DFT results

| Crystal | Symmetry | System | Theory | Remark | Result |
|---|---|---|---|---|---|
| ordered Hf0.5Zr0.5O2 | Pc | Co substituting for Hf, polar orthorhombic phase, Hf and Zr in alternate (001) planes, charge -1, spin 2, about C1 symmetry, nucleus: Hf with 7 O at 2.02 to 2.31 Å, 3.7 Å from the atom with the most spin | PBEsol on HSE06 geometries | - | integrated spin magnetization in the atom's Voronoi volume 0.007 electrons |
| ZrC | Fm-3m | Ni on Zr's site, rich limits set by the pure elements or spontaneous vacancies, ignoring other compounds | r2SCAN | not checked against measurements | Ni impurity formation energy in the Zr-rich limit, referenced to bulk Ni 5.23 eV; Ni impurity formation energy in the C-rich limit, referenced to bulk Ni 4.09 eV |
| alpha-quartz O2Si | - | Ga substituting for Si next to Cu in an interstitial position, charge -1, spin 1/2, about C1 symmetry, nucleus: O with 2 Si at 1.62 Å, 3.0 Å from the atom with the most spin | HSE06 | this charge is never the stable one | site-projected net spin of p character (PAW sphere) 0.007 electrons |
| decomposition of N2H4* to NH2NH* + H* over Rh(111) in the presence of coadsorbed cyclopentadienyl (Cp) at 1.3 nm⁻² | - | 1.57 nm² cell | RPBE//rev-vdW-DF2 | any barrier to entering the layer is left out | transition-state level on the energy profile, with the gas-phase reactant as zero 0.46 eV |